DFT results

ωB97M-V//r2SCAN+rVV10 predicts that pyridine adsorbed on bare α-Al2O3(0001) (coverage 0.73 per nm², intact) has an adsorbate binding energy E<sub>b</sub> (more negative = stronger binding) of -2.03 eV.